Computed values

Within r2SCAN, MgVN2 (space group R-3m, #166) is found to have a volumetric mass density of 4.712 g/cc, an average nearest-neighbour interatomic distance of 2.063 Å, an a of 2.904 Å, a cell length c of 14.95 Å and an average distance from the V site to its 6 nearest neighbors of 2.035 Å.

FeRu3Ga12 (space group Amm2, #38) (biaxially strained by +2.4% in the (001) plane) was studied in HSE06, where its lowest optical phonon frequency at Γ (imaginary shown as negative) equals 66.25 cm-1.